According to transition-state theory on r2SCAN+rVV10, the reaction Zn-O + H2O → Zn-OH + H-O of one molecule with one Zn-O bond in a-ZnSnO3 (one site picked for a low TS, d(Zn–O) = 2.01 Å, CN(attacked Zn) = 4 O, CN(leaving O) = 2 Sn + 1 Zn, angles to the bond at O = 98°, 132°) (remark: not checked against measurements; a learned potential made the glass; other bonds change too; no tunnelling or back reaction) has a base-10 logarithm of the ZPE-inclusive rate prefactor in s⁻¹ at 25 °C of 12.8, a base-10 logarithm of the ZPE-inclusive rate prefactor in s⁻¹ at 400 °C of 13.3 and a base-10 logarithm of the ZPE-inclusive rate prefactor in s⁻¹ at 900 °C of 13.5.

According to DFT-PBEsol, the band of the O-H stretch of OH bonded to Hf and Si (one mode per cell) at the reacting site after the step O-HfCl2(OH)* + H2O → O-HfCl(OH)2* + HCl (earlier: HfCl4 binds at O-H and loses Cl as HCl, then H2O replaces the grafted group's Cl with OH, releasing HCl) on α-cristobalite SiO2(101) slab bearing 4.9 single silanols (≡Si-OH) per square nanometer of surface (simulation cell of 1.6 nm²) (remark: the product may have lower forms) has an avg. bond length (stretching bonds) of 0.980 Å.

At the r2SCAN+rVV10 level, the WSSe/WSSe bilayer (AbA BcB, bottom layer S-W-Se, top layer Se-W-S, both read upward) (+2% in-plane biaxial strain, sites labeled bottom to top, uppercase for anions and lowercase for cations) (remark: not checked against measurements) shows a zone-center VBM energy with the top-side vacuum level set to zero of -5.722 eV, a wavefunction weight on layer 1 from the bottom at the valence band edge Ev of 44 %, a wavefunction weight on layer 2 from the bottom at the valence band edge Ev of 56 %, a K-point conduction-band minimum (CBM) measured from the upper-surface vacuum level of -4.557 eV, a contribution of layer 1 from the bottom to the conduction band minimum of 100 % and a contribution of layer 2 from the bottom to the conduction band minimum of 0.00 %.

According to HSE06 on r2SCAN geometries, a Ga atom (with a share of the trapped electrons; neighbours O at 1.92, 1.94 and 1.96 Å; nearest metal In at 2.70 Å; 2.84 Å from the defect) at an O vacancy holding one H (charge -1; as H on metal; the missing O was bonded to 1 In and 2 Ga; nearest metals Ga at 1.8 Å, In at 2.4 Å, Ga at 2.8 Å, In at 3.4 Å and Ga at 3.5 Å) in amorphous In-Ga-Zn oxide (In:Ga:Zn = 3:2:1) (remark: such values missed their lab check; a learned potential made the glass; it may ionize in a larger cell; metals trap two of the electrons, and in HSE06 such forms are almost never as stable as charge +1) has a ⁷¹Ga quadrupole coupling constant (C_Q) of -19.5 MHz and an electric-field-gradient (EFG) asymmetry η of 0.88.